## InCl<sub>3</sub>(AsH<sub>3</sub>)⁻(g, loosely bound complex) → InCl<sub>2</sub>(AsH<sub>3</sub>)(g) + Cl⁻(g)
ωB97M-V//ωB97X-D3(BJ) results
remark: not checked against measurements
dissociation energy at 0 K: 2.33 eV

## one adsorbed Ti atom on the bare (100) surface of MgO, unreacted with the surface
rev-vdW-DF2 results
remark: the same calculation in r2SCAN+rVV10 missed its lab check
binding energy against the free atom (positive if bound): 1.78 eV

## beta-Si3N4 (P63/m), vacancy of N, charge 0, spin 1/2, on the N site with 3 Si at a mean 1.73 Å, about Cs symmetry, nucleus: N with 3 Si at 1.73 to 1.74 Å, 1.74 Å from the atom with the most spin, mean of 2 alike
DD-PBE0 on HSE06 geometries results
isotropic ¹⁴N hyperfine coupling a: 17.8 MHz
axial ¹⁴N hyperfine coupling b (A∥ = a + 2b): 2.27 MHz
quadrupole coupling eQVzz/h of ¹⁴N: -2.29 MHz
net spin on the atom (in its Voronoi cell): 0.046 electrons

## Ta2Co (I4/mcm), r2SCAN structure
r2SCAN with spin–orbit coupling + Boltzmann transport with a constant relaxation time results
remark: the same calculation in r2SCAN missed its lab check on Hall coefficients for a constant mean free path
ordinary weak-field Hall coefficient at 295 K (negative if electron-like) (field along a): 3.98 ×10⁻¹⁰ m³/C
ordinary weak-field Hall coefficient at 295 K (negative if electron-like) (field along c): -2.08 ×10⁻¹⁰ m³/C
ordinary weak-field Hall coefficient at 295 K (negative if electron-like) (averaged over directions): 1.96 ×10⁻¹⁰ m³/C

## interstitial H near the interface of amorphous Al2O3 on amorphous InGaZn4O7, 3.9 Å into the amorphous InGaZn4O7 from interface 2, bonded to 1 O at charge +1, bonded to 1 In + 1 Zn at charge -1
r2SCAN results
remark: one site in one model; one charge is only metastable; includes a wider rearrangement of the stack; its depth differs with its charge; the same calculation in HSE06 missed its lab check
transition level above valence band of amorphous InGaZn4O7 (+1/0): 3.63 eV

## an O vacancy near the interface of SiO2 on 4H-SiC(11-20), 0.0 Å into the amorphous SiO2 from interface 1, total charge 0, reaction: Si-Si + H2O → Si-OH + H-Si
HISS results
remark: one path at one site in one model; an end point may not be fully relaxed; may include a change elsewhere in the stack; the path dips below its start; not checked against measurements
energy of the initial state relative to the neutral site alone and H2O in the gas: 0.44 eV

## adsorbed CF<sub>2</sub> on bare Ru(0001), coverage 0.99 per nm², intact
vdW-DF2 results
shortest bond from adsorbate C to surface Ru: 2.11 Å

## NH adsorbed on bare α-Al2O3(0001), coverage 0.73 per nm², intact
HSE06-D3//r2SCAN+rVV10 results
remark: not checked against measurements
adsorption energy (negative if bound): -1.60 eV

## the intermediate in the aqueous cleavage of the B-O bond of [BF2(OH)-OH]⁻ by HF, 3 further explicit waters, etchant at 1 mol/L, dissociative path; at this point: with the bond broken and nothing in its place
ωB97M-V/SMD//B3LYP-D4 results
B-O Wiberg bond order (bond to the leaving group): 0.11
intrinsic atomic orbital charge on the central B: 1.10 e
intrinsic atomic orbital charge on the leaving O: -0.75 e

## gas-phase ion-pair formation e⁻ + BMe(OiPr) → B(OiPr)⁺ + CH3⁻ + e⁻
B2GP-PLYP-D3(BJ)//ωB97X-D3(BJ) results
remark: not checked against measurements
thermochemical threshold energy at 0 K: 10.84 eV

## ordered Hf<sub>0.5</sub>Zr<sub>0.5</sub>O<sub>2</sub> (Pc), Hf-site Co, net spin 5 μB at charge 0 and 4 μB at charge -1
DD-r2SCAN results
remark: the same atoms are lower as another defect; a real capture probably passes through an excited state; the host also self-traps holes; such barriers missed their lab check, and real ones can be far lower
Marcus capture barrier (hole capture at charge -1): 0.01 eV

## non-crystalline In-Ga oxide of metal composition In:Ga = 3:1, O atom (bonded to 4 In; 3.27 Å from the defect) at an O vacancy holding two H (charge +2; as one H on metal and a hydroxyl; the missing O was bonded to 3 In; nearest metals In at 1.8 Å, In at 2.2 Å, In at 2.3 Å, In at 3.7 Å and In at 3.7 Å)
r2SCAN results
remark: such values missed their lab check; a learned potential made the glass; the sign means little, as η is near 1
quadrupole coupling C_Q of ¹⁷O: -0.68 MHz
field-gradient asymmetry η: 0.94